Calculated properties

1. RuO₄ on θ-TaN(0001) capped by one full layer of NH standing in for the next N layer, coverage 1.12 per nm², intact: vdW-DF2 (remark: an idealized termination; a bond of the surface opens) shortest O-Ta bond length between adsorbate and surface 1.96 Å